According to r2SCAN+rVV10, HoMnPS in P4/nmm has a volume of 21.2 Å³/atom.

According to r2SCAN+rVV10, ZrWMoO7 (zirconium tungsten molybdenum oxide) in P-1 has a volume of 11.9 Å³/atom.

According to HSE06, SiB2O5 in Ama2 has a theoretical least direct gap of 7.71 eV.

According to r2SCAN+rVV10, LaBN2 in R-3c has a shear modulus of 56 GPa and a Young's modulus of 148 GPa.

According to r2SCAN+U, Li2Al2CrO5 (lithium aluminum chromium oxide) in C2/m has an energy of formation of -2.74 eV/atom.

According to r2SCAN+rVV10, ScGaSb2 (scandium gallium antimonide) in Cmcm has a net moment of 0.00 μB/atom.

At the r2SCAN level, the Sm-Au-Al compound SmAu4Al6 in I4/mmm (remark: 4f moments left out) shows a net moment of 0.00 μB/atom.

At the r2SCAN level, Li2Sc3Ti2Ga3H8 in P4/mmm shows an energy of formation of -0.57 eV/atom.